Simulation summary

## Hg$_{3}$SeS$_{2}$ (Cmc2$_{1}$, #36)
HSE06 results
calculated bandgap energy: 0.26 eV

## lead nickel fluoride PbNiF$_{6}$ (R$\bar{3}$, #148)
r²SCAN+U results
net magnetization: 0.00 μB per atom

## cesium rubidium vanadium oxide Cs$_{2}$RbVO$_{4}$ (P2$_{1}$/m, #11)
r²SCAN results
E$_{form}$: -2.35 eV per atom

## Ag4Sb3Se8 (R-3m)
r²SCAN+rVV10 results
PDOS(E$_{F}$) of silver 4d orbitals per eV per atom of Ag: 0.24
PDOS(E$_{F}$) of antimony 5s orbitals per eV per atom of Sb: 0.40
PDOS(E$_{F}$) of antimony 5p orbitals per eV per atom of Sb: 0.041
PDOS(E$_{F}$) of selenium 4p orbitals per eV per atom of Se: 0.81

## molybdenum iridium germanide MoIr$_{2}$Ge$_{3}$ (Pmc2$_{1}$, #26)
r²SCAN results
abs. cross section per particle volume (small sphere in water, 400–700 nm): 12 μm²/μm³
abs. cross section per particle volume (small sphere in water, 700–1350 nm): 5.8 μm²/μm³

## C$_{10}$H$_{8}$Cl$_{3}$NOS (P$\bar{1}$, #2)
r²SCAN+rVV10 results
energy above the convex hull: 295 meV atom⁻¹
energy of cohesion: 4.74 eV per atom
density ρ: 1.71 g cm⁻³

## rubidium sodium strontium bromide RbNaSr$_{2}$Br$_{6}$ (R3, #146)
r²SCAN+rVV10 results
m$_{h}$ (∥ ab): 7.4 m₀
m$_{h}$* (∥ c): 7.4 m₀

## GeVSe$_{3}$ (P$\bar{1}$, #2)
r²SCAN+rVV10 results
Curie–Weiss temperature: -98 K

## CaNi2Ga5 (Immm)
r²SCAN results
mean Ca Bader volume: 14.3 Å³
mean Ni Bader volume: 15.7 Å³
mean Ga Bader volume: 17.1 Å³

## Au$_{2}$P$_{2}$Se$_{6}$ (C2/m, #12)
r²SCAN+rVV10 results
optical reflectivity R at 450 nm: 27 %
optical reflectivity R at 550 nm: 30 %
optical reflectivity R at 633 nm: 26 %
optical reflectivity R at 650 nm: 26 %

## bismuth iron oxide BiFeO$_{4}$ (Cmmm, #65)
r²SCAN+U results
effective mass of electrons along the crystallographic a axis: 0.22 m₀
electron effective mass along the c axis: 0.29 m₀
electron effective mass m$_{e}$* along the b direction: 0.52 m₀

## SrPd2InGa (P4/nmm)
r²SCAN results
abs. cross section per particle volume (small sphere in water, 400–700 nm): 35 μm²/μm³
abs. cross section per particle volume (small sphere in water, 700–1350 nm): 3.9 μm²/μm³

## Y-Ni-Ru-Ga compound YNi$_{2}$RuGa$_{4}$ (R$\bar{3}$m, #166)
r²SCAN results
ω$_{p}$: 4.00 eV
rms Fermi velocity ⟨v_F²⟩^(1/2): 4.80 ×10⁵ m/s
electrical resistivity times electron MFP: 15.6 ×10⁻¹⁶ Ω m²
minimum plasma energy ħω_p: 2.30 eV
ħω_p (max): 4.62 eV
resistivity–mean free path product along the best axis: 11.8 ×10⁻¹⁶ Ω m²

## potassium cobalt fluoride K$_{6}$CoF$_{8}$ (R$\bar{3}$m, #166)
r²SCAN+U results
conduction-band density-of-states effective mass: 0.55 m₀
CB effective density of states at 300 K: 1e+19 cm^-3
energy offset of the next same-spin conduction band: 0.07 eV
spin splitting between the conduction band edges: 0.07 eV
m$_{h}$* (DOS): 26 m₀
300 K effective density of valence-band states N$_{V}$: 3.4e+21 cm^-3

## W-Cr-Al compound WCrAl$_{2}$ (P4mm, #99)
r²SCAN results
⟨ε$_{2}$^inter⟩ (800–2500 nm): 7.1

## Sr-Ni-Al compound Sr$_{2}$Ni$_{16}$Al (R3m, #160)
r²SCAN results
mean Bader effective charge Q$_{B}$ of Sr: 1.30 e
mean Bader effective charge Q$_{B}$ of Ni: -0.28 e
mean Bader effective charge Q$_{B}$ of Al: 1.92 e

## Ca-Pd-Ag-Ga compound Ca$_{2}$Pd$_{4}$AgGa$_{3}$ (P$\bar{4}$m2, #115)
r²SCAN results
real part of the dielectric function at 633 nm: -12
imaginary part of the dielectric function at 633 nm: 14

## Ba-Au-Sn compound Ba$_{2}$AuSn (P2$_{1}$/m, #11)
r²SCAN results
volume: 37.2 Å^3/atom

## lithium scandium rhodium oxide Li$_{3}$ScRh$_{2}$O$_{6}$ (C2/m, #12)
r²SCAN results
average electron effective mass: 1.90 m₀

## ZnNiGeO$_{4}$ (Cmcm, #63)
HSE06 results
calculated bandgap energy: 3.56 eV

## Sr-Rh-Sn compound SrRhSn$_{5}$ (P4/mmm, #123)
r²SCAN results
mean Sr Bader volume: 18.3 Å³
mean Rh Bader volume: 21.0 Å³
mean Sn Bader volume: 27.4 Å³

## Sc-Ga-Al compound Sc$_{5}$Ga$_{5}$Al$_{2}$ (C2/m, #12)
r²SCAN results
mean Bader effective charge Q$_{B}$ of Sc: 1.39 e
mean Bader effective charge Q$_{B}$ of Ga: -1.59 e
mean Bader effective charge Q$_{B}$ of Al: 0.51 e

## Zr-Ti compound ZrTi$_{3}$ (Pmm2, #25)
r²SCAN results
optical reflectivity R at 450 nm: 59 %
optical reflectivity R at 550 nm: 62 %
optical reflectivity R at 633 nm: 63 %
optical reflectivity R at 650 nm: 62 %

## Hf$_{4}$C$_{2}$SbTe (P$\bar{6}$m2, #187)
r²SCAN results
mean Hf Bader volume: 13.4 Å³
mean C Bader volume: 15.2 Å³
mean Sb Bader volume: 28.2 Å³
mean Te Bader volume: 27.7 Å³